Calculated properties

Q: What does r2SCAN+rVV10 give for BaO2Tl2 [R-3m, no. 166]?
A: The bandgap pressure coefficient αP is -5.1 meV/GPa, the calculated bandgap volume deformation potential αV is 0.18 eV, the calculated direct-gap volume deformation potential aV is -0.44 eV and the bulk modulus −V(∂P/∂V) is 35.8 GPa.

Task: estimate the r2SCAN result for Cu2O3 [Fdd2].
Answer: electron effective mass along c 1.0 m₀, electron effective mass along the a axis 1.1 m₀ and electron effective mass along [010] 2.4 m₀

Task: estimate the r2SCAN result for Se2SnV [P-6m2, no. 187].
Answer: formation energy per atom -0.6 eV/atom

Task: estimate the r2SCAN+U result for Cu2UO2(PO4)2 [C2/m].
Answer: average Cu Bader charge 1.34 e, average U Bader charge 3.15 e, average P Bader charge 3.89 e and average O Bader charge -1.36 e

Q: What does r2SCAN shifted to the HSE06 gap give for Ag2AlBaF8 [P-1, no. 2]?
A: The refractive index n in the crystallographic c direction at λ = 589 nm is 1.16, the n(589 nm) at 18° from the a axis is 1.59 and the refractive index at 589 nm in a direction 24° from the b axis is 1.66.

Task: estimate the r2SCAN+rVV10 result for BrINaTl [R3m, no. 160].
Answer: sodium electric field gradient (Vzz) 0.118 ×10²¹ V/m², (Vxx − Vyy)/Vzz at the Na site 0.00, modulus of the sodium nuclear quadrupole coupling e²Qq/h 0.297 MHz, highest ν_NQR(Na) 0.149 MHz, thallium electric field gradient (Vzz) -6.87 ×10²¹ V/m² and (Vxx − Vyy)/Vzz at the Tl site 0.00

Q: What does r2SCAN give for ZrVFe4 [F-43m]?
A: The formation energy per atom is -0.1 eV/atom.

Task: estimate the r2SCAN+rVV10 result for Li2IBr·2H2O [Pmm2, no. 25].
Answer: density of states effective mass of holes 2.0 m₀, effective density of states at the valence band edge at 300 K 7.2e+19 cm^-3 and energy separation ΔE to the next valence band 0.03 eV

Q: What does r2SCAN give for AsHf3Mo3P2 [P-62m, no. 189]?
A: The 4p orbital population per As atom (occupied states) is 3.3, the arsenic 4p band centre (filled states only, Fermi level at zero) is -5.11 eV, the 3p orbital population per P atom (occupied states) is 3.6 and the phosphorus 3p band centre (filled states only, Fermi level at zero) is -4.54 eV.

Q: What does r2SCAN+rVV10 shifted to the HSE06 gap give for Rb2Te3 [Immm, no. 71]?
A: The n∞ is 3.10, the electronic contribution to the dielectric constant is 9.62, the n at 589 nm is 5.40, the birefringence Δn at long wavelengths is 1.634, the birefringence at a wavelength of 589 nm is 5.604 and the direct absorption onset at α = 1 μm⁻¹ is 1.88 eV.

Q: What does r2SCAN give for Co2LaSi [P63/mmc, no. 194]?
A: The average La Bader charge is 1.34 e, the average Co Bader charge is -0.43 e and the average Si Bader charge is -0.47 e.

Task: estimate the r2SCAN shifted to the HSE06 gap result for LiCl [P63mc].
Answer: n∞ 1.58, electronic contribution to the dielectric constant 2.49, n at 589 nm 1.59, birefringence Δn at long wavelengths 0.004, birefringence at a wavelength of 589 nm 0.004 and Abbe number Vd 53
In the lab, LiCl (NaCl type, Fm-3m) shows a refractive index of 1.662 (at 589 nm, 291 K). In the lab, LiCl (phase not stated) shows an electronic permittivity of 2.68 (squared refractive index extrapolated from visible to infinite wavelength).

Task: estimate the r2SCAN result for TiAgZn6 [Amm2].
Answer: plasma frequency 3.68 eV, root mean square (RMS) electron velocity on the Fermi surface 4.67 ×10⁵ m/s, ρλ 18.2 ×10⁻¹⁶ Ω m², min. plasma freq. 3.12 eV, maximum plasma energy ħω_p 4.19 eV and ρλ along the most favorable axis 14.0 ×10⁻¹⁶ Ω m²

Task: estimate the r2SCAN+U shifted to the HSE06 gap result for FeIn2Li3O6 [C2/m, no. 12].
Answer: direct absorption onset at α = 1 μm⁻¹ 3.85 eV, calculated absorption onset energy minus bandgap 0.17 eV, direct absorption onset at α = 10 μm⁻¹ 4.52 eV, α at 589 nm (direct transitions only) 0.00 per μm and η_max of an ideal 0.5 μm thick solar cell (direct transitions only) 0.2 %

Task: estimate the r2SCAN result for AlPt5Zn4 [P4/mmm, no. 123].
Answer: aluminum electric field gradient (Vzz) -0.86 ×10²¹ V/m², (Vxx − Vyy)/Vzz at the Al site 0.00, modulus of the aluminum nuclear quadrupole coupling e²Qq/h 3.04 MHz and highest ν_NQR(Al) 0.913 MHz

Task: estimate the r2SCAN+rVV10 result for Cl6K2NaNp [P21/c, no. 14].
Answer: abs(m_spin) on Np (SOC) 3.55 μ_B and net spin moment with SOC 3.88 μB per formula unit

Q: What does HSE06 give for C18H20N4 [P-1]?
A: The calculated energy gap is 4.2 eV.

Q: What does r2SCAN give for Ba2PdPt2 [C2/c, no. 15]?
A: The average volume of barium atoms by Bader partitioning is 25.2 Å³, the average volume of palladium atoms by Bader partitioning is 24.4 Å³ and the average volume of platinum atoms by Bader partitioning is 25.8 Å³.

Task: estimate the r2SCAN result for Ag6La5Sc [Immm, no. 71].
Answer: σ_abs/V for a small spherical nanoparticle in water at λ = 400–700 nm 26 μm²/μm³ and σ_abs/V for a small spherical nanoparticle in water at λ = 700–1350 nm 7.2 μm²/μm³

Task: estimate the r2SCAN with spin–orbit coupling result for Hf(HPO3)2 [P-3].
Answer: SOC-induced valence-band spin splitting 0.00 meV, coefficient α of the SOC-induced valence-band spin splitting 0.00 eV Å, conduction band spin-splitting energy 0.00 meV and conduction band spin splitting parameter αc 0.00 eV Å

Task: estimate the r2SCAN result for K2BiInBr6 [R3].
Answer: Eg (r2SCAN, no SOC) 1.91 eV

Q: What does r2SCAN+U give for Bi2Co2O7 [Fd-3m, no. 227]?
A: The electronic density of states N(EF) with SO coupling is 0.13 per eV per atom.

Q: What does r2SCAN shifted to the HSE06 gap give for H4LuNO7P2 [P21/c, no. 14]?
A: The n∞ is 1.57, the electronic contribution to the dielectric constant is 2.46, the n at 589 nm is 1.58, the birefringence Δn at long wavelengths is 0.016, the birefringence at a wavelength of 589 nm is 0.017 and the Abbe number Vd is 75.

Task: estimate the HSE06 result for CsKSSe2Sn [C2/m, no. 12].
Answer: calculated energy gap 2.8 eV